{"formula": "Rh(cyclo[CH2CHCHCHCHCH])(MeCp) adsorbed on Rh(211)", "xc": "rev-vdW-DF2", "remark": "a bond is so stretched that an adsorbate may be little more than its pieces", "shortest bond from adsorbate Rh to surface Rh [Å]": 2.57, "shortest bond from adsorbate C to surface Rh [Å]": 2.14, "longest C-C bond length within the adsorbate [Å]": 1.53, "Rh-C bond length within the adsorbate [Å]": 2.10}